Calculated properties

With DFT (PBEsol), we obtain for rhombohedral AlBN2 (space group No. 160) a unit cell dimension a of 2.847 Å, a lattice constant c of 14.01 Å, a mass density of 3.333 g/cm3, an avg. NN distance r_NN of 1.642 Å and a mean bond length at the Al site for 4-fold coordination of 1.824 Å.
Calculations on the v_O× defect (site 2 of 8) in triclinic Hf3ZrO8 (space group No. 1) (24-atom host supercell) with DFT (PBE) yield a mean radial displacement of the defect's first coordination shell (positive outward) of 0.007 Å and a maximum atomic displacement in the host lattice of 0.076 Å.
With r2SCAN meta-GGA, we obtain for tetragonal La2Ni2In (100) (space group No. 127) (7.5 Å thick film) an avg. NN distance r_NN of 2.591 Å, a film thickness t from the outermost nuclear positions of 6.583 Å and a shortest interatomic distance of 2.443 Å.
Calculations on an isolated sheet of monoclinic ZrSn2S6 (space group No. 12) (1-layer) with HSE06@PBE yield a calculated band gap E_g of 1.93 eV.
With revPBE+D3(BJ), we obtain for Sn substituting for As (site 2 of 4) in GaAl5As6 (space group Pmm2) (1 in 12) a calculated maximum bandgap in the neighbourhood of the Fermi energy of 0.470 eV and a calculated E_gap (HOMO-LUMO) of 0.000 eV.
With PBE+D3(BJ), we obtain for the O_i× defect in beta-H2CdO2 (-1.6% biaxial epitaxial strain on (0001) (ordered-phase indexing), 45-atom simulation cell, elemental phases as reference) a formation energy E_f of 1.07 eV.
Calculations on the Cu_Pb defect (site 2 of 2) in tetragonal lead zirconate titanate 50/50 (space group No. 99) (1 out of 6) with DFT (PBEsol) yield a substitution energy E_sub of 2.28 eV.
With DFT (PBE), we obtain for barite-type barium selenate (100) (9.2 Å thick film) an avg. NN distance r_NN of 1.835 Å, a film thickness t from the outermost nuclear positions of 7.346 Å and a shortest interatomic distance of 1.642 Å.
With optB88-vdW, we obtain for orthorhombic Ti2CuAl (space group No. 65) a formation energy from the elements of -0.24 eV/atom.
Calculations on the (110) surface of IrCo2Ni (space group Pmmm) (4.2 Å film) with r2SCAN meta-GGA (remark: not the ground state) yield a calculated band gap E_g of 0.00 eV.
Calculations on orthorhombic W2Ag (010) (space group No. 69) (11.1 Å thick film) with EAM (force field) yield a surface energy σ of 1.85 J/m^2.
With DFT (PBE), we obtain for InGa3Al2N6 (space group Cm) a V/N of 12.0 Å³ per atom.